Within r2SCAN, BiAuO2 (C2/c) is found to have a formation energy of -0.73 eV per atom.

Zr2Co2Ga3Al7 (Pma2) was studied in r2SCAN, where its formation energy equals -0.49 eV per atom.

CdIn4As4Se (R3m) was studied in r2SCAN+rVV10, where its formation energy equals -0.42 eV per atom.

Within r2SCAN, Tl5Ga11O24 (I4_122) (non-spin-polarized) is found to have a formation energy of -1.62 eV per atom.

ScBO (R-3m) was studied in r2SCAN+rVV10, where its formation energy equals -2.19 eV per atom.

Cd2Al6Te11 (P2_1) was studied in r2SCAN+rVV10, where its formation energy equals -0.52 eV per atom.

TeO3 (Cmcm) was studied in r2SCAN, where its formation energy equals -0.94 eV per atom. When TeO3 (R-3c) is measured, the formation enthalpy is -348 kJ/mol (298 K).

Within HSE06, NdInO3 (Pnma) is found to have a formation energy of -2.55 eV per atom.

CaBiReO6 (P2_1) was studied in r2SCAN, where its formation energy equals -2.04 eV per atom.

La4Si4O13 (P-1) was studied in LDA, where its formation energy equals -3.44 eV per atom.

Within r2SCAN, Nb10C7 (C2/m) is found to have a formation energy of -0.61 eV per atom.

TaIrAu (Pnma) was studied in r2SCAN, where its formation energy equals -0.38 eV per atom.

Within r2SCAN+rVV10, CaAl4SnSi4O16 (P-3) is found to have a formation energy of -3.07 eV per atom.

Within r2SCAN, MnCoGe2 (P2_1) is found to have a formation energy of -0.01 eV per atom.

Mg10Al3O4(NH)2(CN2)8F (R3m) was studied in r2SCAN+rVV10, where its formation energy equals -1.23 eV per atom.

Within HSE06, Ba7SrPb6Ti2O24 (R32) is found to have a formation energy of -2.05 eV per atom.

Within r2SCAN, Ca3Pt2 (C2/m) is found to have a formation energy of -0.87 eV per atom.

MgZn7O8 (P3m1) was studied in HSE06, where its formation energy equals -1.69 eV per atom.

KCu3Zr2O6 (C2/m) was studied in r2SCAN, where its formation energy equals -2.22 eV per atom.

Zn2SnGeN4 (Pmn2_1) was studied in r2SCAN+rVV10, where its formation energy equals -0.26 eV per atom.

CaPt12Zn3 (Im-3m) was studied in r2SCAN, where its formation energy equals -0.43 eV per atom.

Cu6SnSi2S9 (Cc) was studied in r2SCAN, where its formation energy equals -0.50 eV per atom.

Within r2SCAN, Si2N2Te (Cmc2_1) is found to have a formation energy of -0.73 eV per atom.

Within r2SCAN+rVV10, Cs3Ga13As10 (R-3) is found to have a formation energy of -0.42 eV per atom.

KTl3Zn2B4O10 (P1) was studied in r2SCAN, where its formation energy equals -1.97 eV per atom.

Within r2SCAN, KW4N6 (Pmm2) is found to have a formation energy of -0.52 eV per atom.

Within HSEsol, Mg8AlTe6Se3 (P1) is found to have a formation energy of -1.02 eV per atom.

Within r2SCAN, orthorhombic-I ZrO2 is found to have a formation energy of -3.73 eV per atom. Experimentally, ZrO2 (monoclinic, P21/c) has a formation enthalpy of -1094.8 kJ/mol, or -3.7824 eV/atom (298 K).

Within r2SCAN, Os4ZnSi3 (P4/mmm) is found to have a formation energy of -0.20 eV per atom.

Ag2HgGeSe2S2 (P1) was studied in r2SCAN, where its formation energy equals -0.27 eV per atom.

Within r2SCAN, Hf3Bi2N2 (P6_3/mmc) is found to have a formation energy of -1.08 eV per atom.

Within r2SCAN+rVV10, K8Hg2In5VTe16 (Cmm2) is found to have a formation energy of -0.77 eV per atom.